* wurtzite AlN [P63mc], Mg on Al's site next to Si on Al's site, charge +1, spin 1/2, about C1 symmetry, nucleus: N with 3 Al at 1.90 to 1.91 Å and 1 Mg at 2.24 Å, with the most spin: HSE06 hybrid DFT p-orbital spin population in the atom's PAW sphere 0.432 electrons